DFT results

According to r2SCAN meta-GGA, LaYScAlO6 (P42) has a volume of 12 Å³/atom.